CuO5Zn4 (space group R3m) by PBE -> V/N 12.3 Å³ per atom